crystal  space group  case  method  remark  result
wurtzite AlN  -  pair made of substitutional B on the Al site and substitutional Li on the Al site, charge state -1, total spin 1/2, approximate point group C1  r2SCAN on HSE06 geometries  -  net unpaired spin on all aluminum atoms combined 0.01 electrons; net unpaired spin on all boron atoms combined -0.02 electrons; net unpaired spin on all lithium atoms combined 0.02 electrons; net unpaired spin on all nitrogen atoms combined 0.99 electrons
α-Al<sub>2</sub>O<sub>3</sub>  #167  pair made of substitutional Hf on the Al site and substitutional Zn on the Al site, charge state +1, total spin 1/2, approximate point group C1  r2SCAN on HSE06 geometries  HSE06, which gave the structure, may spread the hole too far  net unpaired spin on all aluminum atoms combined -0.01 electrons; net unpaired spin on all hafnium atoms combined 0.00 electrons; net unpaired spin on all oxygen atoms combined 0.89 electrons; net unpaired spin on all zinc atoms combined 0.12 electrons